Calculated properties

TiO2 (C2/c, #15) by GGA-PBEsol → mean bond length between the Ti site and its 4 nearest neighbours 1.808 angstrom
Ti3Si3N8 (Pm, #6) by GGA-PBE → mean bond length between the Ti site and its 4 nearest neighbours 1.908 angstrom
HfTiO4 (P21/m) by GGA-PBE → mean bond length between the Ti site and its 4 nearest neighbours 1.959 angstrom
TiSiO4 (P21, #4) by GGA-PBEsol → mean bond length between the Ti site and its 4 nearest neighbours 1.795 angstrom
Ti2GeO6 (C2) by r²SCAN → mean bond length between the Ti site and its 4 nearest neighbours 1.815 angstrom
GeTiO4 (P21) by GGA-PBE → mean bond length between the Ti site and its 4 nearest neighbours 1.813 angstrom
TiSi3O8 (P3, #143), at the lattice parameters of GeSi3O8 by GGA-PBEsol (remark: doubtful) → mean bond length between the Ti site and its 4 nearest neighbours 1.795 angstrom
Al3TiN4 (Pm, #6) by GGA-PBEsol → mean bond length between the Ti site and its 4 nearest neighbours 1.990 angstrom